DFT results

crystal; system; functional; remark; result
gas-phase protolysis Ni(EtCp)2 + N2H4 → Ni(NH2NH)(EtCp) + EtCpH; EtCpH: 1-ethylcyclopentadiene; PBE0-D3(BJ)//ωB97X-D3(BJ); the same calculation in ωB97M-V missed its lab check on activation energies; Δ‡H at 298 K (triplet PES, referenced to separated reactants) 109.9 kJ/mol
gas-phase protolysis AlH(CH3CH(CH3)O)(CH3) + H2 → AlH2(CH3CH(CH3)O) + CH4; -; r²SCAN-D4//ωB97X-D3(BJ); the same calculation in ωB97M-V missed its lab check on activation energies; activation enthalpy ΔH‡ at 298 K for the singlet pathway from isolated reactants 111.4 kJ/mol